Computed values

## freestanding ZrO$_{2}$ membrane with (211) faces and 5 cation layers, derived from the antipolar orthorhombic Pbca polymorph, Miller indices referred to a 10.1 × 5.3 × 5.1 Å cell, 3 HF adsorbed per 91 Å² surface cell on each side
r²SCAN+rVV10 results
remark: not checked against measurements
surface stress along the cell's 7.32 Å edge (positive if tensile): 2.89 N/m
surface stress perpendicular to the cell's 7.32 Å edge (positive if tensile): 2.69 N/m
magnitude of the shear surface stress along the cell's 7.32 Å edge: 0.55 N/m